{"formula": "Cl₆MgTi", "sg": "P3̄", "xc": "HISS", "remark": "doubtful: it includes the strain energy of another functional's geometry", "energy relative to the R-3 order [meV/atom]": -29.03}
{"formula": "CdHfO3", "sg": "R3c", "case": "R3 order with 100% unlike pairs", "xc": "HSE06", "energy relative to the R-3 order [meV/atom]": 0.395}